First-principles data

r2SCAN+rVV10 run on In3Se4 in R-3m, Fe substituting for In (3-fold site), 1 in 12 finished: maximum local spin moment = 3.534 Bohr magnetons
PBEsol run on La2CoPt3Ge4 in C222, Au substituting for Pt (4-fold site), 1 in 9 finished: cell length a = 6.078 Å, b = 6.088 Å, c = 10.08 Å, average of the 4 shortest interatomic distances from the doping site = 2.539 Å, change in average atomic volume = 0.625 %
HSE12 run on Ca2PdAu, (110) surface slab, about 10 Å thick, with scandium in place of the outermost calcium finished: E_vac − E_F = 3.4 eV
PBEsol run on NbFe4B2, (100) surface slab, roughly 8 angstroms thick, using the ordered phase's crystallographic axes finished: density of electronic states g(E) within roughly 0.2 eV on either side of the Fermi level = 0.900 states/eV per atom, spin polarisation in the vicinity of the Fermi level = 2.65 %, maximum local spin moment = 2.252 Bohr magnetons
EAM (force field) run on Co4Ni2Pt3Cu in Cm finished: atomic volume = 12 Å³/atom
LDA run on Pt3S2Te2Se2, sheet finished: VBM depth below vacuum = 5.3 eV
r²SCAN run on Ca3STe2 in P-3m1, (11-20) surface, 6.4 Å film finished: E_vac − E_CBM = 2.7 eV
LDA run on CaAgSb(010) surface in Pnma, film 6.8 angstroms in thickness finished: VBM depth below vacuum = 4.5 eV
r²SCAN run on ordered Rb0.5K0.5CdAs(11-20) surface in P-3m1, film 11.3 angstroms in thickness finished: specific surface energy = 0.5 J m⁻²
HSE06 run on Zn2CdTe3 in Cmc21 finished: cell length a = 13.30 Å, b = 7.683 Å, c = 7.276 Å, ρ = 5.591 g/cm3, avg. NN distance r_NN = 2.692 Å, minimum interatomic distance = 2.663 Å
PBEsol run on antifluorite Ca2Sn(110) surface, film 10.6 angstroms in thickness finished: specific surface energy = 0.7 J m⁻²
r²SCAN run on Cd3Hg4ZnS8 in Pm, neutral Cu interstitial, 32-atom cell finished: maximum host-atom displacement = 0.674 Å
PBEsol+DMFT run on ScMnPt2 in P4/mmm, Mo substituting for Mn, 1 in 8 finished: largest screened d-shell local moment in the paramagnetic phase = 3.787 Bohr magnetons, max. instantaneous d moment = 3.901 Bohr magnetons
vdW-DF3-opt2 run on Ti2NbSn in Cmcm finished: density of electronic states g(E) within roughly 0.2 eV on either side of the Fermi level = 0.936 states/eV per atom
HSE06 run on Sr2PrSbO6 in P21/c (remark: doubtful) finished: computed largest energy gap near the Fermi level = 4.171 eV
r2SCAN+rVV10 run on ordered Hf0.5Ti2.5N2O3 in Cm finished: computed largest energy gap near the Fermi level = 1.990 eV, computed gap between the highest occupied and lowest unoccupied levels = 1.990 eV
HSEsol run on Pt4Si in P4/nmm, (100) surface, 5.9 Å film (remark: doubtful: it includes the strain energy of another functional's geometry) finished: specific surface energy = 2.1 J m⁻²
LDA run on Ta3RuSe8 in Cm, Bi on the Se site (site 3 of 4), on 1 of 16 sublattice sites (remark: doubtful: the cells may differ in a second way, such as a distortion that only some of them made, so their differences needn't come from the stated change) finished: density of electronic states g(E) within roughly 0.4 eV on either side of the Fermi level = 0.426 states/eV per atom
HISS run on Ti3VC2N2(010) surface in Cm, film 4.5 angstroms in thickness finished: E_vac − E_F = 3.7 eV
LDA run on Bi3SbS2Te4 in Pm (remark: doubtful: it includes the strain energy of another functional's geometry) finished: E_form = -0.2 eV atom⁻¹
SevenNet-l3i5 (machine-learned potential) run on Li3Al2GaS6 in Cm finished: transverse wave speed c_T in a polycrystalline solid = 2.466 km s⁻¹, θ_D^el = 316.7 K
rVV10 run on HfPd3Te7Se in P3m1, P on the Te site (site 2 of 7), on 1 of 21 sublattice sites finished: density of electronic states g(E) within roughly 0.4 eV on either side of the Fermi level = 0.484 states/eV per atom
r²SCAN run on Ba2AuGa3Ge4 in P-4m2, neutral Ga vacancy (5-fold site), 40-atom supercell, referenced to the pure elements finished: E_f = 1.1 eV
TASK run on HfAgGe2(100) surface in P4/nmm, film 3.8 angstroms in thickness finished: density of electronic states g(E) within roughly 0.2 eV on either side of the Fermi level = 0.428 states/eV per atom
r²SCAN run on Cd4ZnS3Se2 in Cm finished: m_h* (harmonic average over directions) = 0.333 m0
SOGGA run on Ni2Sn3, (0001) surface slab, about 11 Å thick, with cobalt in place of the outermost nickel finished: computed VBM–CBM gap = 0.0 eV
rev-vdW-DF2 run on Ti3Fe5RuSi3 in Imm2 finished: atomic volume = 12 Å³/atom
SevenNet-0 (machine-learned potential) run on La2SbSe(11-20) surface in R-3m, film 8.9 angstroms in thickness finished: specific surface energy = 0.7 J m⁻²
N12 run on ordered SrS0.2Se0.8 in I4/mmm, neutral Se vacancy (site 1 of 2), calculated in a cell of 30 atoms finished: total spin magnetic moment of the cell = 0.000 Bohr magnetons, maximum local spin moment = 0.000 Bohr magnetons
PBEsol run on FeAl5Cd in Ama2 finished: density of electronic states g(E) within roughly 0.4 eV on either side of the Fermi level = 0.342 states/eV per atom, enthalpy of mixing ΔH_mix from the Cmcm end members FeAl6 and FeCd6 = 45.20 meV atom⁻¹
r²SCAN run on Ta2VW3 in P4/mmm, (110) surface, 4.5 Å film finished: avg. NN distance r_NN = 2.570 Å, distance between the top and bottom atomic planes of the slab = 2.216 Å, minimum interatomic distance = 2.467 Å
PBEsol run on Pd3Ge4(11-20) surface in R-3m, film 5.9 angstroms in thickness finished: specific surface energy = 1.0 J m⁻²